With r²SCAN, we obtain for Be on B's site next to Si on B's site in BN in F-43m (charge 0, Cs symmetry, atom: the defect's Be, with 4 N as neighbours) an Einstein frequency along the stiffest axis (all other atoms fixed) of 881 cm^-1, a ν̃_E (intermediate-stiffness axis, all other atoms fixed) of 831 cm^-1 and an Einstein-oscillator wavenumber ν̃_E for one atom vibrating along its axis of smallest force constant in an otherwise rigid lattice of 810 cm^-1. With r²SCAN, we obtain for a substitutional Bi impurity next to a substitutional S impurity in diamond cubic silicon in No. 227 (charge 0, Cs but nearly C3v symmetry, atom: the defect's S, with 3 Si as neighbours) (remark: a nearby empty level may soften the modes too much) an Einstein frequency along the stiffest axis (all other atoms fixed) of 280 cm^-1, a ν̃_E (intermediate-stiffness axis, all other atoms fixed) of 227 cm^-1, an Einstein-oscillator wavenumber ν̃_E for one atom vibrating along its axis of smallest force constant in an otherwise rigid lattice of 188 cm^-1 and an Einstein frequency along the stiffest axis (all other atoms fixed, 64-site supercell, single k-point) of 285 cm^-1.